La2Pt2SiAs (#164) | r²SCAN | ρ 9.48 g/cm3 | cohesive energy per atom 5.79 eV per atom | Fermi-level density of states 0.56 per eV per atom